Task: estimate the transition-state theory on rev-vdW-DF2//r2SCAN+rVV10 result for the etch step (*O)SiF3 + PF3(g) → *OPF2 + SiF4(g) (PF3 breaking the last Si-O back bond; once the site has reacted with 1 HF) on OH-terminated α-quartz SiO2(0001) (geminal silanols, 9.7 OH/nm²) (cell area 1.44 nm²) (remark: r2SCAN+rVV10 missed its lab check on barriers; this method's largest rise lies between other states).
Answer: log₁₀ of the barrier-crossing rate (s⁻¹ per free site) from the gas phase at 25 °C and 1 Torr -36.6, log₁₀ of the barrier-crossing rate (s⁻¹ per free site) from the gas phase at 250 °C and 1 Torr -21.2, log₁₀ of the barrier-crossing rate (s⁻¹ per free site) from the gas phase at 600 °C and 1 Torr -12.8, log10 of the rate constant in s⁻¹ for passage from the adsorbed state through the TS at 25 °C -27.8 and log10 of the rate constant in s⁻¹ for passage from the adsorbed state through the TS at 250 °C -11.7

Q: What does r2SCAN with HSE06 band edges give for Ba_Al in ordered AlSb0.125As0.875 (space group F-43m) (site 16e of an ordered alloy, 4 As neighbours, ⟨d⟩ = 2.48 Å) (remark: this method missed its lab check)?
A: The highest stable charge state is 0.00 e and the q_min (lowest stable charge state) is -1 e.